gas-phase dissociative electron attachment e⁻ + AlMe2(StBu) → AlMe2 + StBu⁻ by B2GP-PLYP-D3(BJ)//ωB97X-D3(BJ) (remark: not checked against measurements) → thermodynamic threshold energy at 0 K 1.98 eV
clean W(110) surface versus an a-SiO2 surface with 4.1 OH groups per nm², initial uptake of MoOCl4 after the inhibitor aniline (100 Pa; a full layer wherever it stays), precursor at 10 Pa by transition-state theory on rev-vdW-DF2//r2SCAN+rVV10 (no better than guessing on published processes) (remark: this method missed its lab check on sticking probabilities; first steps on ideal surfaces, not a film's selectivity; one patch of a glass that a learned potential made; the slab has a lower form; this approach missed its lab check on selectivity; uptake on W(110) may be too high) → log10 of the uptake selectivity for W(110) over SiO2 (ratio of rates) at 250 °C 2.3, log10 of the uptake selectivity for W(110) over SiO2 (ratio of rates) at 400 °C 2.9, log10 of the uptake selectivity for W(110) over SiO2 (ratio of rates) at 550 °C 3.2
near-interface oxygen vacancy in a-HfO2/a-Al2O3, 5.2 Å into the amorphous HfO2 from interface 2, at a site bonded to 4 Hf by HSE (remark: one site in one model; the glass itself may hold the carrier; this method missed its lab check; includes rebonding) → vertical charge transition level above the VBM of amorphous HfO2 (charge 0 → -1) 5.70 eV, E_relax after vertical transition (0 → -1) 0.82 eV, vertical charge transition level above the VBM of amorphous HfO2 (charge -1 → 0) 3.92 eV, E_relax after vertical transition (-1 → 0) 0.96 eV, mass-weighted structural difference between the equilibrium geometries in charge states 0 and -1 6.2 amu^½ Å
amorphous In-Ga oxide (In:Ga = 1:2), In atom (with a share of the trapped electrons; neighbours O at 2.10, 2.17, 2.18, 2.23 and 2.38 Å; nearest metal Ga at 3.06 Å; 2.55 Å from the defect) at interstitial H (charge -1; as a hydroxyl; nearest metals Ga at 2.5 Å, In at 2.6 Å, Ga at 2.7 Å, In at 2.7 Å and In at 3.5 Å) by r2SCAN ΔSCF (remark: not checked against measurements; a learned potential made the glass; metals trap two of the electrons, and in HSE06 such forms are almost never as stable as charge +1; includes a lasting rearrangement of the glass; without the cell's charged background, about 0.2 eV higher per unit of positive charge) → In 3d core-level binding energy shift relative to the In average in the defect-free film -0.36 eV
reaction of the F⁻ anion with GeH3–SiH3 (model compound for SiGe) that cleaves the Ge–Si linkage in water, 3 further explicit waters, etchant at 1 mol/L, direct path with no adduct by PBE0-D3(BJ)/SMD//B3LYP-D4 (remark: this method missed its lab check; no saddle was found, so a constrained structure stands in for it; in ωB97M-V/SMD it lies below a neighboring minimum, so is no barrier from that side) → ΔG‡ of the first step (concerted Ge–F formation and Ge–Si cleavage) measured from the separated reactants at 25 °C 157.4 kJ mol⁻¹, relative free energy of TS2 at 25 °C (Ge-O bond formation, separated reactants taken as zero) 162.9 kJ mol⁻¹
splitting of Mo(PF3)5* into Mo(PF3)4* and PF3* on the Mo3Si(110) surface with silicon as the outermost layer by rev-vdW-DF2 (remark: this method missed its lab check; a ligand is bound by another atom than usual) → intrinsic activation energy of the surface step, from the adsorbed reactant 0.01 eV
dissociative electron attachment to gas-phase RuH2F yielding F⁻ and RuH2 by CCSD(T)//ωB97X-D3(BJ) (remark: not checked against measurements; a species has a lower, rearranged form) → thermodynamic threshold energy at 0 K 0.82 eV
clean CoSi2(111) with the surface stacking sequence Si/Co/Si, O atom (bonded to C, and to Si of the surface; O-C 1.28 Å, O-surface Si 1.82 Å) of intact adsorbed W(CO)6, coverage 0.91 per nm² by r2SCAN on r2SCAN+rVV10 geometries (remark: partly dissociated, with a bond stretched by over 18%; at best metastable, as a reacted form is lower) → Bader effective charge of oxygen in the ground state -1.32 e, Bader charge on O in the core-hole state, including the charge of the hole -0.84 e, gain in QTAIM electron population of the adsorbate due to the core hole (exaggerates the charge transfer) 0.80